Simulation summary

Formula  Case  Functional  Harmonic wavenumber (intensity-weighted mean) [cm-1]  Anharmonic wavenumber (Morse estimate) [cm-1]  Harmonic wavenumber with D in place of H [cm-1]
H-terminated Si(001)-(2×1)  band of the Si-H stretch of SiH2 bonded to two Si (4 modes per cell) at the reacting site before the step H* + H* → H2(g) (with one atom from each of two neighbouring top atoms that aren't dimerised (SiH-H and SiH-H); each site atom also has an outer H), computational cell 2.4 nm² in area  r²SCAN+rVV10  2171  2093  1560